0.5 ML O(3-fold hollow)/Mo(110)-(2×1), surface Mo atom (bonded to 2 O and 10 Mo, and to C of the adsorbate; 1.2 Å below the adsorbate-free surface's top heavy atom) beside reacted W(CO)6 (split into C5O5W (on Mo and O) and CO (on Mo)), adsorbate coverage of 0.89 per nm² by r²SCAN ΔSCF on r²SCAN+rVV10 geometries (remark: its lab check passed, but had no case like this; other products may be lower) => molybdenum 3d5/2 electron binding energy below the Fermi level after calibration against a single experimental peak 228.20 eV, Mo 3d5/2 chemical shift referenced to the substrate's own Mo 3d5/2 line 0.30 eV, initial-state component of the Mo 3d5/2 binding energy shift with respect to the substrate line 0.36 eV, Mo 3d5/2 core-level shift from the substrate line (final-state part only) -0.06 eV